crystal, space group, system, measured, theory, calculated E_gap [eV]
Mg2HgSSe2, P3m1, -, -, HSE06, 1.6
ferroelectric lithium niobate, -, "+1% biaxial strain in (11-20), no Poisson relaxation", unstrained LiNbO3 (R3c): band gap 4.0 eV (approximate), HSE06, 5.1